Computed values

formula & functional & mean density of states in a window of roughly ±0.2 eV centred on E$_{F}$ [states/eV per atom] & Fermi velocity averaged over the Fermi surface [10⁵ m/s] \\
\hline
B2 AuMg & LDA & 0.283 & 13.41 \\